DFT results

A Zn atom (bonded to 4 O at 1.96 to 2.05 Å) in a-InGaZnO4 at a low density of 5.24 g/cm³ (defect-free, quenched sample 8) was studied in LAK on r2SCAN geometries (remark: such values missed their lab check; a learned potential made the glass; the sign means little, as η is near 1), where its ⁶⁷Zn NQCC (C_Q) equals 13.3 MHz.